Computed values

YSc3In2N6(100) (space group C2/m), film 4.9 angstroms in thickness by DFT-LDA -> calculated band gap 0.00 eV
wurtzite GaAs (space group P63mc), (10-10) surface, 13.8 Å film by DFT (PBE) -> calculated band gap 0.83 eV [experimental value: bulk GaAs (F-43m): band gap = 1.42 eV (300 K)]
ordered AlTe0.5Se0.5 (space group R3m), 2D slab, 2 ML by PBE+SOC -> calculated band gap 1.11 eV
Sn3ZnO4 (space group Pmm2) by LAK -> calculated band gap 0.57 eV
PtS (platinum(II) sulfide) (space group P42/mmc), (101) slab, film 12.2 angstroms in thickness by DFT (PBEsol) -> calculated band gap 0.34 eV [experimental value: bulk PtS (P42/mmc): band gap = 0.64 eV (thermal gap)]
ordered Si1.5Ge0.5C(100) (space group Imm2), film 8.1 angstroms in thickness by DFT-LDA -> calculated band gap 0.23 eV
Pb6S5Se(10-10) (space group P-3m1), film 11.1 angstroms in thickness by DFT (PBEsol) -> calculated band gap 0.81 eV
HfVNiSi2(100) (space group I-4m2), film 3.7 angstroms in thickness by DFT (PBE) -> calculated band gap 0.00 eV